When the mean line of the regular Ti atoms inside the electrode in a stack of orthorhombic Hf0.5Zr0.5O2 between TiN(111) electrodes with 5.6 more O per nm² is calculated with PBEsol on r2SCAN geometries (remark: one small model of the interface; the oxide has a head-to-head domain wall), the SD of the initial-state Ti 2p CLS over atomic sites is 0.03 eV.
We ran PBEsol on r2SCAN geometries on the mean line of the regular Ti atoms inside the electrode in a stack of amorphous HfO₂ capacitor with Ti₃AlC(001) electrodes (remark: one small model of the interface) and found that its SD of the initial-state Ti 2p CLS over atomic sites is 0.08 eV.